formula & symmetry & system & theory & result \\
\hline
Co4Ni5Pt & Amm2 & - & SOGGA11 & electronic DOS in a window of about ±0.2 eV centered on the Fermi energy 1.159 states/eV per atom; spin polarization near the Fermi level -68.41 %; largest atomic spin magnetic moment 1.670 μ_B \\
Ti4CoGa3 & P4/mmm & - & HSE12 & electronic DOS in a window of about ±0.2 eV centered on the Fermi energy 0.327 states/eV per atom \\
TaCoIr & P63/mmc & - & HSE06 & bulk elastic modulus 312 GPa \\
Ru2P2SeS & P-1 & P-1 order with 64% unlike pairs & PET-OMAD-S (machine-learned potential) & energy measured from that of the P$\bar{1}$ ordering with an unlike-pair fraction of 36% 2.712 meV atom⁻¹ \\